Simulation summary

orthorhombic Li4UF8 in Pnma, #62 by r²SCAN+U shifted to the HSE06 gap → threshold energy for direct absorption of 1 per micrometer 4.73 eV, calculated offset of the absorption onset above the band gap 1.20 eV, threshold energy for direct absorption of 10 per micrometer 7.23 eV, α_dir(589 nm) 0.00 per μm, photovoltaic efficiency limit of a 0.5 μm film from direct optical transitions 0.2 %
BaSrLa4O8 in Pmc21 by r²SCAN shifted to the HSE06 gap → threshold energy for direct absorption of 1 per micrometer 5.07 eV, calculated offset of the absorption onset above the band gap 0.47 eV, threshold energy for direct absorption of 10 per micrometer 5.64 eV, α_dir(589 nm) 0.00 per μm, photovoltaic efficiency limit of a 0.5 μm film from direct optical transitions 0.0 %
NbCl5 in P21/c by r²SCAN+rVV10 shifted to the HSE06 gap → threshold energy for direct absorption of 1 per micrometer 3.50 eV, calculated offset of the absorption onset above the band gap 0.06 eV, threshold energy for direct absorption of 10 per micrometer 3.70 eV, α_dir(589 nm) 0.00 per μm, photovoltaic efficiency limit of a 0.5 μm film from direct optical transitions 1.3 %
C8H6Cl3NO in Pc by r²SCAN+rVV10 shifted to the HSE06 gap → threshold energy for direct absorption of 1 per micrometer 4.56 eV, calculated offset of the absorption onset above the band gap 0.27 eV, threshold energy for direct absorption of 10 per micrometer 4.57 eV, α_dir(589 nm) 0.00 per μm, photovoltaic efficiency limit of a 0.5 μm film from direct optical transitions 0.0 %
trigonal BiCrUO6 in P-31c, #163 by r²SCAN+U shifted to the HSE06 gap → threshold energy for direct absorption of 1 per micrometer 3.09 eV, calculated offset of the absorption onset above the band gap 0.03 eV, threshold energy for direct absorption of 10 per micrometer 3.63 eV, α_dir(589 nm) 0.00 per μm, photovoltaic efficiency limit of a 0.5 μm film from direct optical transitions 2.8 %
γ-P3N5 in Imm2, #44 by r²SCAN shifted to the HSE06 gap → threshold energy for direct absorption of 1 per micrometer 4.88 eV, calculated offset of the absorption onset above the band gap 0.75 eV, threshold energy for direct absorption of 10 per micrometer 5.79 eV, α_dir(589 nm) 0.00 per μm, photovoltaic efficiency limit of a 0.5 μm film from direct optical transitions 0.0 %
tetragonal BiAlTeCl4 in I-4, #82 by r²SCAN+rVV10 shifted to the HSE06 gap → threshold energy for direct absorption of 1 per micrometer 3.01 eV, calculated offset of the absorption onset above the band gap 0.18 eV, threshold energy for direct absorption of 10 per micrometer 3.82 eV, α_dir(589 nm) 0.00 per μm, photovoltaic efficiency limit of a 0.5 μm film from direct optical transitions 3.8 %
trigonal CsHoSnCl6 in P312, #149 by r²SCAN+rVV10 shifted to the HSE06 gap (remark: 4f levels left out) → threshold energy for direct absorption of 1 per micrometer 4.86 eV, calculated offset of the absorption onset above the band gap 0.04 eV, threshold energy for direct absorption of 10 per micrometer 4.92 eV, α_dir(589 nm) 0.00 per μm, photovoltaic efficiency limit of a 0.5 μm film from direct optical transitions 0.0 %